Simulation summary

Compound	Case	Method	Remark	Result
amorphous In-Ga-Zn oxide (In:Ga:Zn = 1:3:2)	O atom (neighbours Ga at 1.91 Å (which has 4 O), Zn at 1.96 Å (4 O), Zn at 2.11 Å (4 O), In at 2.20 Å (5 O); 2.18 Å from the defect) at an O vacancy (charge +2; the missing O was bonded to 3 Ga and 1 Zn; nearest metals Ga at 2.1 Å, Ga at 2.3 Å, Ga at 2.3 Å, Zn at 2.4 Å and Ga at 3.0 Å), 1 eV broadening, energy scale calibrated to ZnO's measured peak	r2SCAN with a full core hole	such values missed their lab check; a learned potential made the glass	oxygen K-edge XAS onset (0.25 Mb cross-section threshold) 532.14 eV; normalized first moment of the O K-edge XAS spectrum over 528–548 eV 538.63 eV; energy position of peak 1 of 3 in the O K-edge X-ray absorption near-edge structure 534.4 eV; photon energy of O K-edge absorption peak 2 of 3 537.0 eV; energy of the 3rd of 3 peaks in the O K-edge XAS spectrum 543.9 eV
bare (100) face of TiN	S atom (bonded to O) of intact adsorbed SOCl2, at a coverage of 0.86/nm²	PBEsol ΔSCF on r2SCAN+rVV10 geometries	not checked against measurements; partly dissociated, with a bond stretched by over 18%; at best metastable, as a reacted form is lower	ΔBE(S 2p3/2) vs. S bonded to O and 2 Cl in SOCl2(g) (adsorbate-free surface work function added) -8.55 eV
H interstitial in the interfacial region of amorphous Al2O3 on the (-201) surface of β-Ga2O3	0.2 Å into the β-Ga2O3 from interface 1, bonded to 1 O at charge +1, bonded to 3 Al at charge -1	HSE	one site in one model; this method missed its lab check	disproportionation energy U_eff for 2 D^q → D^(q+1) + D^(q−1), q = 0 -3.13 eV
amorphous Si40C44H60 (SiC:H, [H] = 42 at.%)	reaction Si-C + CH3OH → Si-OCH3 + H-C of one molecule with one Si-C bond, at one 1.88 Å bond picked as typical, with the attacked Si bonded to 3 C and 1 Si, and the leaving C to 2 H and 2 Si at angles of 101°, 113° and 116° to the bond, at the transition state	r2SCAN+rVV10	the glass is a bond-switching model	imaginary frequency (rest of the glass fixed) 980 cm-1; r(Si_attacked–C_leaving) 2.33 Å; distance between the attacked Si and the O of the molecule 1.91 Å; distance between the attacking molecule's oxygen and the transferring hydrogen 1.16 Å; leaving C–transferred H separation 1.37 Å